r2SCAN gives ZnS (110) contacted by LaRh<sub>3</sub> an interface energy of -0.51 J/m².
r2SCAN predicts that InBi on 4H-SiC(0001) has an interface energy of 2.01 J/m².
r2SCAN predicts that CdSe (0001) contacted by Ca<sub>5</sub>Sb<sub>3</sub> has an interface energy of -1.63 J/m².
r2SCAN predicts that Mo2N on SiGe(110) has an interface energy of 1.27 J/m².
r2SCAN gives Si (001) contacted by C<sub>49</sub>-TiSi<sub>2</sub>, with interfacial Au an interface energy of 1.45 J/m².
r2SCAN gives YCu2 on AlP(001) an interface energy of -0.52 J/m².
r2SCAN predicts that 6H-SiC (0001) contacted by Be has an interface energy of 2.13 J/m².
r2SCAN predicts that diamond (111) contacted by HfC has an interface energy of 3.52 J/m².
r2SCAN gives AlGaN<sub>2</sub> (000-1) contacted by TiGe<sub>2</sub> an interface energy of 1.34 J/m².
r2SCAN predicts that VRh3 on 3C-SiC(110) has an interface energy of 1.57 J/m².
r2SCAN predicts that 3C-SiC (001) contacted by NbB<sub>2</sub> has an interface energy of 2.59 J/m².
r2SCAN predicts that Au on β-Ga2O3(010) has an interface energy of 1.98 J/m².
r2SCAN gives Cd<sub>2</sub>SeTe (110) contacted by Hf<sub>3</sub>Si<sub>2</sub> an interface energy of 0.52 J/m².
r2SCAN gives PtSi on 4H-SiC(000-1) an interface energy of 1.29 J/m².
r2SCAN predicts that In<sub>2</sub>AsP (001) contacted by Mo<sub>2</sub>B has an interface energy of 1.36 J/m².
r2SCAN gives AlN (0001) contacted by HfSn an interface energy of 1.74 J/m².
r2SCAN gives 6H-SiC (000-1) contacted by NbB an interface energy of 2.87 J/m².
r2SCAN predicts that CdS (10-10) contacted by ZrRu<sub>2</sub> has an interface energy of 0.19 J/m².
r2SCAN gives Nb on H-terminated diamond(110) an interface energy of 1.38 J/m².
r2SCAN predicts that CdZnTe<sub>2</sub> (001) contacted by Ir has an interface energy of 1.33 J/m².
r2SCAN gives InP (001) contacted by IrSn an interface energy of 0.76 J/m².
r2SCAN predicts that AlN (0001) contacted by LaTe has an interface energy of 1.71 J/m².
r2SCAN gives GaAs (110) contacted by Ni<sub>3</sub>Si an interface energy of 1.10 J/m².
r2SCAN predicts that YSe on AlN(10-10) has an interface energy of 1.49 J/m².